Simulation summary

r²SCAN+rVV10 on rescaled r²SCAN geometries gives He trapped at a vacancy of O in RuO2 (space group P42/mnm) (3 Ru and 1 O around the helium atom) (remark: not checked against measurements; run without spin, though r2SCAN would give the crystal moments) a binding energy of interstitial helium to the vacancy excluding ZPE (positive for attraction) of 1.41 eV.